Task: estimate the PBEsol result for randomly placed Ti vacancies in tetragonal Al3Ti (I4/mmm) (D0₂₂ structure, 12.0 defects per 100 lattice sites, i.e. 48% of the Ti sublattice) (remark: many defects may have changed form on relaxing; a cell changed shape, which a film might not allow).
Answer: shortest distance from Ti to the nearest Ti 3.48 Å, shortest distance from Ti to the nearest Al 2.60 Å and shortest distance from Al to the nearest Al 2.48 Å